r²SCAN+D4 predicts that ordered Rb2Se0.5Te0.5 [No. 166] has a calculated smallest valence-to-conduction band gap at the same k-point of 2.277 eV.

HSE06 predicts that ordered Hf0.75Ti0.25S2 [No. 12] has a calculated smallest valence-to-conduction band gap at the same k-point of 0.945 eV.

HSE06 predicts that CdSiPBi [No. 24] has a calculated smallest valence-to-conduction band gap at the same k-point of 0.353 eV.

AM05 predicts that Lu2RbCsO4 [No. 187] has a calculated smallest valence-to-conduction band gap at the same k-point of 3.066 eV.

GW (G0W0@r²SCAN) predicts that CaAsH [No. 11] has a calculated smallest valence-to-conduction band gap at the same k-point of 1.865 eV.

HSE06 gives SnZrGe2O7 [C2] a calculated smallest valence-to-conduction band gap at the same k-point of 4.137 eV.

HSE06 gives InScO3 [No. 148] a calculated smallest valence-to-conduction band gap at the same k-point of 5.087 eV.

rev-vdW-DF2 gives HfPt2S5Se [P3m1] (remark: doubtful: the gap is so narrow that the bands may be crossed or inverted) a calculated smallest valence-to-conduction band gap at the same k-point of 0.967 eV.

PBEsol gives In2K2SiGe3O12 [No. 1] a calculated smallest valence-to-conduction band gap at the same k-point of 2.777 eV.

HSE06 gives MoRb3O3F3 [No. 146] a calculated smallest valence-to-conduction band gap at the same k-point of 5.685 eV.

B3LYP gives wolframite-type TaGaO4 [No. 13] (biaxially strained by +2.4% in the (001) plane) a calculated smallest valence-to-conduction band gap at the same k-point of 5.466 eV, an E_strain of 12.45 meV per atom and an average in-plane stress (tensile positive) of 7.162 GPa.

HSEsol predicts that Ga2Se2Te [No. 109] (-3% strain along the [001] axis, no transverse cell relaxation) has a calculated smallest valence-to-conduction band gap at the same k-point of 2.702 eV, an E_strain of 3.969 meV per atom and a uniaxial stress (+ tensile, − compressive) of -1.419 GPa.

GW (G0W0@PBEsol) predicts that CuYSSe [No. 35] has a calculated smallest valence-to-conduction band gap at the same k-point of 1.616 eV.

r²SCAN gives ZnBe3S2Se2 [No. 160] (under biaxial strain of -4.5% in the (0001) plane, other dimensions fixed) a calculated smallest valence-to-conduction band gap at the same k-point of 2.901 eV.

M06-SX predicts that ZnMg2SSe2 [No. 156] (same cell size and shape as Cd2ZnSSe2) has a calculated smallest valence-to-conduction band gap at the same k-point of 2.855 eV.

HSE06+D3(BJ) predicts that SNF [No. 114] (P = 2 GPa) has a calculated smallest valence-to-conduction band gap at the same k-point of 5.207 eV.